Cu2HPS4 (P1) by PET-OMAD-S (machine-learned potential) → bulk modulus B0 50 GPa
hexagonal BaAg4Zn (P-6m2, #187) by MACE-MPA-0 (machine-learned potential) → atomic volume 23.2 Å^3/atom
ZrTe3, ultrathin sheet by LDA (remark: doubtful) → WF 5.09 eV
TiTa5W6 (C2/m), neutral Ta vacancy (site 2 of 3), 24-atom cell, from the pure elements by GAM (remark: doubtful: it includes the strain energy of another functional's geometry) → energy of formation 6.63 eV
tetragonal SrIr2Ge2 (I4/mmm, #139), Ru dopant on an Ir site, 1 in every 10 substituted by r²SCAN+SOC → electronic density of states near the Fermi level (within about 0.4 eV) 0.279 states/eV per atom
orthorhombic W2SSe3 (Imm2, #44), neutral Se vacancy (site 3 of 3), 24-atom supercell, referenced to the pure elements by HSE06 (remark: doubtful: it includes the strain energy of another functional's geometry) → energy of formation 3.04 eV
hexagonal CaY2Cu6 (P6/mmm, #191), neutral native Cu interstitial, supercell of 27 atoms by r²SCAN → electronic density of states near the Fermi level (within about 0.4 eV) 0.558 states/eV per atom
monoclinic HfCo4Zn8 (C2/m, #12), neutral Zn vacancy (14-fold site), supercell of 26 atoms by HSE06 → electronic density of states near the Fermi level (within about 0.4 eV) 0.286 states/eV per atom, spin polarization P close to the Fermi level 9.31 %, total magnetic moment per cell 13.72 μB, largest atomic spin magnetic moment 1.824 μB